Simulation summary

At the r²SCAN level, the (11-20) facet of Mg3Rh4Sb [R-3m] shows a surface energy of 1.63 J m⁻².